the reaction Si3H8* + Cl* → SiH3SiH2SiH2* + HCl* on Si-terminated IrSi(011) (axes b < a < c) precovered with 7.6 Cl per nm² (1.57 nm² cell) was studied in optB88-vdW//rev-vdW-DF2 (remark: the same calculation in rev-vdW-DF2 missed its lab check on clean surfaces' barriers; the layer rearranges into a higher form than its reference, and a lower one may exist), where its barrier height from the separately adsorbed reactants equals 1.58 eV.

Within optB88-vdW//rev-vdW-DF2, the reaction NH3* + O* → NH2* + OH* on the Pt(111) surface (remark: the same calculation in rev-vdW-DF2 missed its lab check; the saddle is mainly another motion than the bond's breaking) is found to have a barrier height from the separately adsorbed reactants of 1.83 eV.

Within rev-vdW-DF2, the reaction Al(CH3)2Cl2* + Cu* → Al(CH3)Cl2* + Cu(CH3)* on Al/Cu-terminated η2-CuAl(001) (axes b < c < a) (remark: this method missed its lab check; the saddle is only one stage's, and another may be higher; DFT didn't follow the whole path) is found to have a barrier height from the separately adsorbed reactants of 0.72 eV.

Within rev-vdW-DF2, the formation of TiI3* and SiI* from TiI4* and Si* on the Si/Ti-terminated Ti5Si3 (0001) facet (remark: this method missed its lab check; the program warned about an electronic state; only an estimate, as no saddle converged) is found to have a barrier height from the separately adsorbed reactants of 0.57 eV.

Ru(CH3CH(CH2)CH3)F4(ad) + H(ad) → RuF4(ad) + CH3CH(CH3)CH3(ad) (RuAl(110) slab, Al/Ru termination) was studied in optB88-vdW//rev-vdW-DF2 (remark: the same calculation in rev-vdW-DF2 missed its lab check; a much lower path may exist), where its barrier height from the separately adsorbed reactants equals 1.31 eV.

Within rev-vdW-DF2, H* + SiF* → Si* + HF* on Rh(100) (remark: this method missed its lab check) is found to have a barrier height from the separately adsorbed reactants of 2.14 eV.

Within RPBE//rev-vdW-DF2, SiCl(ads) + H(ads) → HCl(ads) + Si(ads) on Co/Si-terminated CoSi2(110) is found to have a barrier height from the separately adsorbed reactants of 1.91 eV.

Within optB88-vdW//rev-vdW-DF2, Al(C2H5)2* + CuCl* → Al(C2H5)2Cl* + Cu* on Al/Cu-terminated θ-CuAl2(101) (remark: the same calculation in rev-vdW-DF2 missed its lab check; the saddle is only one stage's, and another may be higher; DFT didn't follow the whole path; the top lies below the separated reactants or products) is found to have a barrier height from the separately adsorbed reactants of -0.01 eV.